Calculated properties

formula  space group  method  result
CuZnAlSe3  Cm  SG4  formation energy per atom -0.57 eV per atom
COSe  R3m  HSE06+D3  calculated smallest valence-to-conduction band gap at the same k-point 5.476 eV; isotropic shear modulus μ (Hill approximation) 2.58 GPa; Hill-averaged Young's modulus 6.47 GPa; C11 6.76 GPa; C12 2.57 GPa; C13 0.64 GPa